A (010)-oriented surface of Cd$_{2}$Rb$_{2}$OSe$_{2}$ (C2/m) (film thickness 8.5 Å) was studied in HSE06, where its average nearest-neighbor distance equals 2.434 Å, its film thickness (nucleus to nucleus) equals 6.756 Å and its minimum interatomic distance equals 2.033 Å. Within v2-sregTM, a (110)-oriented surface of Co$_{2}$ZrMg (Fm$\bar{3}$m) (film thickness 8.6 Å) is found to have a density of states N(E) averaged over approximately E$_{F}$ ± 0.2 eV of 0.722 states/eV per atom. A Cl dopant on a S site (Cl$_\text{S}$) (site 2 of 2) in TaHf$_{2}$S$_{4}$Se$_{2}$ (P$\bar{3}$m1) (site fraction 1/16) was studied in TM, where its density of states N(E) averaged over approximately E$_{F}$ ± 0.4 eV equals 0.333 states/eV per atom. A Zn dopant on an In site (Zn$_\text{In}$) (next to 2 As and 2 P) in Ga$_{2}$In$_{3}$P$_{4}$As (I$\bar{4}$m2) (site fraction 1/9) was studied in r²SCAN+rVV10, where its ΔE$_{sub}$ equals 0.60 eV. A sheet of In2Ga4Te3Se3 (Cm) (1 layer) was studied in r²SCAN+D3(BJ), where its average nearest-neighbor distance equals 2.551 Å, its vertical distance between the top and bottom atoms equals 5.466 Å, its lattice constant a equals 4.001 Å and its cell parameter along the b axis equals 23.24 Å. Within r2SCAN, the (010) surface of AgSnCrSe3 (Cmcm) (7.2 Å film) is found to have a highest spin moment of any atom of 3.058 μ_B. A (001)-oriented surface of PdRa$_{2}$O$_{3}$ (Immm) (film thickness 6.7 Å) was studied in HSE06, where its calculated band gap equals 1.61 eV. Within PBEsol, Zn8S6TeSe (Pm) is found to have a calculated band gap of 0.67 eV. A neutral As vacancy (site 3 of 3) in GaAl4P2As3 (R3m) (70-atom cell) was studied in LDA (remark: doubtful), where its total spin moment per cell equals 0.479 μ_B and its highest spin moment of any atom equals 0.036 μ_B. Within HISS, Pb$_{2}$Ru (I4/mcm) is found to have a density of states N(E) averaged over approximately E$_{F}$ ± 0.4 eV of 0.475 states/eV per atom, a Hill shear modulus of 45.77 GPa, a Hill-averaged Young's modulus of 120.4 GPa, a second-order elastic constant C$_{11}$ of 191.3 GPa, a second-order elastic constant C$_{12}$ of 81.81 GPa and a second-order elastic constant C$_{13}$ of 65.74 GPa. Within r2SCAN, a P dopant on a C site (P$_\text{C}$) in rock-salt NbC (Fm$\bar{3}$m) (site fraction 1/27) is found to have a lattice constant a of 4.507 Å, an avg. dopant–NN distance (6 neighbors) of 2.424 Å and a ΔV/V (per-atom volumes) of 1.684 %. Within PBEsol, a C dopant on a S site (C$_\text{S}$) in Ag$_{4}$TeO$_{4}$S (P2$_{1}$3) (site fraction 1/4) (remark: doubtful: the moment doesn't fit the electron count, so bands are partly filled on this k-mesh) is found to have a total spin moment per cell of 0.504 μ_B and a highest spin moment of any atom of 0.036 μ_B. Within r2SCAN, BiYK$_{2}$S$_{4}$ (P2/m) is found to have a lattice constant a of 7.112 Å, a cell parameter along the b axis of 4.082 Å and a lattice parameter c of 7.694 Å. Within r²SCAN+SOC, the (110) surface of Ti4Nb4Ir (I4/mmm) (13.6 Å film) (remark: doubtful: it includes the strain energy of another functional's geometry) is found to have a surface energy of 2.23 J/m^2. Within OFR2, CoHf$_{3}$ (Cmcm) (remark: doubtful: it includes the strain energy of another functional's geometry) is found to have an E$_{f}$ of -0.22 eV/atom. A free-standing 2D crystal of Ti$_{2}$ZrSe$_{6}$ (C2/m) (2-layer) was studied in r²SCAN+D3(BJ), where its density of states N(E) averaged over approximately E$_{F}$ ± 0.2 eV equals 0.139 states/eV per atom. Within PBEsol, CdZn2S3 (R3m) is found to have a volume of 20.9 Å3/atom. A (10$\bar{1}$0)-oriented slab of Zr$_{2}$HfC$_{3}$ (roughly 11 Å in thickness, a {211} face of the cubic parent, outermost carbon substituted with germanium) was studied in PBEsol, where its E$_{vac}$ − E$_{F}$ equals 4.66 eV. A (010)-oriented surface of HgCu$_{2}$SiS$_{3}$Se (Cm) (film thickness 7.8 Å) was studied in r2SCAN, where its E$_{vac}$ − E$_{CBM}$ equals 4.47 eV. Within PET-OMAD-S+D3(BJ) (machine-learned potential), a free-standing 2D crystal of Sb$_{2}$Te$_{3}$ (P$\bar{3}$m1) (2-layer) is found to have a cleaving energy of 0.71 J/m^2. Within HSE06, Zn$_{3}$Ag$_{4}$ (I4/mmm) is found to have a density of states N(E) averaged over approximately E$_{F}$ ± 0.2 eV of 0.204 states/eV per atom. A (11$\bar{2}$0)-oriented surface of In$_{3}$Sc$_{2}$N$_{5}$ (R3m) (film thickness 7.0 Å) was studied in r2SCAN, where its E$_{vac}$ − E$_{CBM}$ equals 3.41 eV. A neutral Pt interstitial (Pt$_\text{i}$) in Pt$_{2}$CaB$_{2}$C (I4/mmm) (30-site supercell) was studied in SOGGA, where its density of states N(E) averaged over approximately E$_{F}$ ± 0.4 eV equals 0.194 states/eV per atom. 1T-NbSe$_{2}$ was studied in GFN1-xTB (tight binding), where its density of states N(E) averaged over approximately E$_{F}$ ± 0.4 eV equals 1.036 states/eV per atom.